Calculated properties

interstitial hydrogen in amorphous indium–gallium–tin–zinc oxide, In:Ga:Sn:Zn = 2:1:1:2, N = 145 atoms, sample 4, EF − E_CBM = 0, with respect to ½H2; DD-PBE0 (remark: a learned potential made the glass; the activation energy is too high, to judge by measurements on In-Ga-Zn oxides); ΔEf(min) + ΔEm(long-range) for charge state +1 0.40 eV
interstitial hydrogen in amorphous indium gallium zinc oxide (In:Ga:Zn = 3:1:2), N = 168 atoms, sample 7, EF − E_CBM = 0, with respect to ½H2; HSE06 hybrid DFT (remark: a learned potential made the glass; the activation energy is too high, to judge by measurements); ΔEf(min) + ΔEm(long-range) for charge state +1 0.04 eV
interstitial hydrogen in amorphous InGaZnO4 quenched at 3 K/ps, sample mean, EF at the conduction-band edge, referenced to ½H2; r2SCAN meta-GGA (remark: a learned potential made the glass; the activation energy is too high, to judge by measurements); ΔEf(min) + ΔEm(long-range) for charge state +1 0.09 eV
interstitial H in amorphous In-Ga-Zn oxide (In:Ga:Zn = 5:1:6), 162-atom sample no. 6, Fermi level at the conduction band minimum, against ½H2; HSE06 hybrid DFT (remark: a learned potential made the glass; the activation energy is too high, to judge by measurements); ΔEf(min) + ΔEm(long-range) for charge state +1 -0.04 eV
H at an interstitial site in amorphous In-Zn oxide (In:Zn = 2:1 at. ratio), N = 168 atoms, sample 4, EF − E_CBM = 0, with respect to ½H2; HSE06 (relaxed in HSE06) (remark: a learned potential made the glass; the activation energy is too high, to judge by measurements); ΔEf(min) + ΔEm(long-range) for charge state +1 -0.39 eV
H at an interstitial site in amorphous In-Ga oxide (In:Ga = 1:2 at. ratio), sample mean, EF at the conduction-band edge, referenced to ½H2; HSE06 (relaxed in HSE06) (remark: a learned potential made the glass; the activation energy is too high, to judge by measurements); ΔEf(min) + ΔEm(long-range) for charge state +1 0.52 eV
H at an interstitial site in amorphous In-Si oxide (In:Si = 5:1 at. ratio), N = 155 atoms, sample 3, EF − E_CBM = 0, with respect to ½H2; r2SCAN meta-GGA (remark: a learned potential made the glass; the activation energy is too high, to judge by measurements on In-Ga-Zn oxides); ΔEf(min) + ΔEm(long-range) for charge state +1 0.06 eV
interstitial hydrogen in amorphous indium tin zinc oxide (In:Sn:Zn = 1:1:1), N = 150 atoms, sample 4, EF − E_CBM = 0, with respect to ½H2; HSE06 hybrid DFT (remark: a learned potential made the glass; the activation energy is too high, to judge by measurements on In-Ga-Zn oxides); ΔEf(min) + ΔEm(long-range) for charge state +1 -0.19 eV